Calculated properties

Crystal; Case; Functional; Remark; Result
hydroxylated monoclinic HfO2(001) surface (7.6 bridging OH/nm²); "surface Hf atom (bonded to 6 O, and to O of the adsorbate; 1.0 Å below the adsorbate-free surface's top heavy atom) beside the adsorbed product of the step O-Hf(NMe2)3* + H2O → O-Hf(NMe2)2(OH)* + HNMe2 (earlier: Hf(NMe2)4 binds at O-H and loses NMe2 as HNMe2), adsorbed at an areal density of 0.95/nm²"; r2SCAN+rVV10; the product may have lower forms; "minimum Hf–O bond length 2.02 Å; longest Hf–O bond length 2.32 Å; substrate–adsorbate bond distance d(Hf–O) 2.21 Å"
amorphous Al2O3 on amorphous InGaZnO4; "O atom (bonded to 1 H at 0.98 Å and 2 In at 2.11 to 2.20 Å; bonded to the added H; 4.1 Å into the amorphous InGaZnO4 from the interface) at C on O's site with added H (charge +7; 2.8 Å into the amorphous InGaZnO4 from the interface) in a stack"; r2SCAN ΔSCF on HSE06 geometries; "atoms' shifts narrowly missed their lab check; one small model of the interface; includes a wider rearrangement of the stack; an unsure alignment; atoms move off their sites"; O 1s chemical shift from the average binding energy in the bulk-like region of the amorphous InGaZnO4 in the absence of the defect 2.08 eV